Simulation summary

product complex of the gas-phase ligand exchange Rh(acac)(cod) + AlCl3 → Rh(cod)Cl + Al(acac)Cl2, singlet; acac: acetylacetonate, cod: 1,5-cyclooctadiene by ωB97X-D3(BJ) => interatomic distance R(Rh-O) for the bond cleaved during the reaction 4.54 Å, rhodium-oxygen bond order from Mayer analysis for the bond that the reaction breaks 0.00, interatomic distance R(Al-Cl) for the bond cleaved during the reaction 2.34 Å, aluminum-chlorine bond order from Mayer analysis for the bond that the reaction breaks 0.57, Rh-Cl bond distance (bond that forms during the reaction) 2.38 Å, Rh-Cl Mayer bond order (bond formed by the reaction) 0.57
intermediate of the gas-phase ligand exchange Rh(acac)(cod) + AlI3 → Rh(cod)I + Al(acac)I2, singlet, with both the old and the new bonds; acac: acetylacetonate, cod: 1,5-cyclooctadiene by ωB97X-D3(BJ) => interatomic distance R(Rh-O) for the bond cleaved during the reaction 2.12 Å, rhodium-oxygen bond order from Mayer analysis for the bond that the reaction breaks 0.28, interatomic distance R(Al-I) for the bond cleaved during the reaction 2.56 Å, aluminum-iodine bond order from Mayer analysis for the bond that the reaction breaks 0.80, Rh-I bond distance (bond that forms during the reaction) 2.71 Å, Rh-I Mayer bond order (bond formed by the reaction) 0.55
gas-phase oxygen transfer Rh(hfac)(CO)2 + N2O → RhO(hfac)(CO)2 + N2, hfac: hexafluoroacetylacetonate by ωB97X-D3(BJ) (remark: a species has a lower, rearranged form) => d(Rh–O) of the new bond in the first product 1.77 Å, MBO of the newly formed Rh–O bond in product 1 1.47, first product's Hirshfeld charge on rhodium 0.41 e